First-principles data

crystal & space group & system & functional & result \\
\hline
orthorhombic CaAg₂SiSe₄ & I222, no. 23 & (100) surface plane, slab thickness = 3.5 Å & PBEsol & calculated band-gap energy 2.1 eV \\
SnBiSe & P3m1 & - & LDA & calculated energy separation between the highest filled and lowest empty states 0.070 eV \\